Calculated properties

RbSnBi [P63mc] by LDA -> frequency of the lowest Γ-point optical mode (negative values denote imaginary frequencies) 27.40 1/cm